DFT results

1. interstitial H near the interface of Al2O3 on GaN(0001), 0.6 Å into the amorphous Al2O3 from interface 1, the Ga face, (0001), of GaN against Al2O3, bonded to 1 O at charge +1, bonded to 1 Al at charge -1: TASK (remark: one site in one model; a metastable level in HSE06; its depth differs with its charge; the same calculation in HSE06 missed its lab check) thermodynamic charge-state transition energy (0/-1) from the valence band top of GaN 0.40 eV